Compound & Case & Theory & Remark & Hirshfeld-partitioned spin magnetization on Sc [μB] & Total spin magnetic moment [μB] \\
\hline
one Sc atom on a free-standing octahedral (1T) ZrS$_{2}$ monolayer missing one S atom from the upper face and a nearest S atom from the lower face & at the first-order saddle point of the penetration path & r2SCAN+rVV10 & the spin state depends on the k-mesh; the highest hop lies on one face, not in the crossing & 0.17 & 1 \\